DFT results

At the r2SCAN shifted to the HSE06 gap level, Ag3(NO3)2(SCN) [P-1] shows a n (λ = 589 nm, E at 4° to a) of 1.84, a real part of the refractive index at 589 nm with the electric field 34° off the b axis of 1.94 and a refractive index at 49° from [001] at a wavelength of 589 nm of 2.22.
According to r2SCAN+U+rVV10 shifted to the HSE06 gap, ZrVO2Cl2 [Pmm2] has a refractive index at 589 nm for light polarized along a of 2.23, a refractive index at 589 nm for light polarized along b of 2.27 and a n (E ∥ c, λ = 589 nm) of 2.16.
According to r2SCAN shifted to the HSE06 gap, Sr2Ga2F10·H2O [Cmce] has a refractive index at 589 nm for light polarized along a of 1.48, a refractive index at 589 nm for light polarized along b of 1.47 and a n (E ∥ c, λ = 589 nm) of 1.46.
At the r2SCAN shifted to the HSE06 gap + spin-orbit coupling level, Li2TlBiCl6 [R-3] shows a n_⊥c (λ = 589 nm) of 2.01 and a n (E ∥ c, λ = 589 nm) of 2.03.
At the r2SCAN shifted to the HSE06 gap + spin-orbit coupling level, PbAl2Se2S2 [Cccm] shows a refractive index at 589 nm for light polarized along a of 2.81, a refractive index at 589 nm for light polarized along b of 3.13 and a n (E ∥ c, λ = 589 nm) of 2.86.
According to r2SCAN+U+rVV10 shifted to the HSE06 gap, CoHfBr6 [P-31c] has a n_⊥c (λ = 589 nm) of 2.14 and a n (E ∥ c, λ = 589 nm) of 2.08.
According to r2SCAN+rVV10 shifted to the HSE06 gap, C12H17NO2S4 [P-1] has a n (λ = 589 nm, E at 51° to a) of 1.74, a real part of the refractive index at 589 nm with the electric field 31° off the b axis of 1.85 and a n (λ = 589 nm, E at 45° to a) of 1.92.
At the r2SCAN+U shifted to the HSE06 gap level, TlMn(BO3)2 [P-1] shows a real part of the refractive index at 589 nm with the electric field 56° off the b axis of 1.94, a refractive index at 57° from [001] at a wavelength of 589 nm of 2.09 and a n (λ = 589 nm, E at 20° to a) of 2.27.